First-principles data

According to DFT-HSE06, TiTaNbIr (space group F-43m) (-0.5% biaxial strain in the (001) plane) has a lowest optical phonon at the zone centre (negative if imaginary) of 154.0 cm⁻¹.
At the DFT-r2SCAN level, O4 Rb4 Ru1 (space group C2/m, #12) (shear strain of +1.12% between the [100] and [010] directions) shows a lowest optical phonon at the zone centre (negative if imaginary) of 74.13 cm⁻¹.
At the DFT-PBEsol level, fluorite-type LuH₂ (space group Fm3̄m, #225) shows a lowest optical phonon at the zone centre (negative if imaginary) of 996.6 cm⁻¹, an electron-phonon coupling constant λ of 0.264 and an electrons' mean free path at 300 K of 12.02 nm.
At the PET-OMat-S (machine-learned potential) level, A15 V3Sb (space group Pm-3n) shows a lowest optical phonon at the zone centre (negative if imaginary) of 106.6 cm⁻¹.
According to DFT-PBEsol, Mn1 Ta2 (space group I4/mmm, #139) has a lowest optical phonon at the zone centre (negative if imaginary) of 151.5 cm⁻¹.
According to DFT-r2SCAN, Cu4 Te4 Ti1 (space group I4̄2m, #121) (pressurized to 8 GPa) has a lowest optical phonon at the zone centre (negative if imaginary) of 57.99 cm⁻¹, a mean electronic relative permittivity of 13.08 and a long-wavelength refractive index (mean over directions) of 3.617.
According to DFT-PBEsol, Ru1 V1 W4 (space group P4/mmm, #123) has a lowest optical phonon at the zone centre (negative if imaginary) of 83.28 cm⁻¹.
According to MACE-MPA-0 (machine-learned potential), Ag2 C1 O3 (space group P2₁/m, #11) (pressurized to 5 GPa) has a lowest optical phonon at the zone centre (negative if imaginary) of 21.48 cm⁻¹.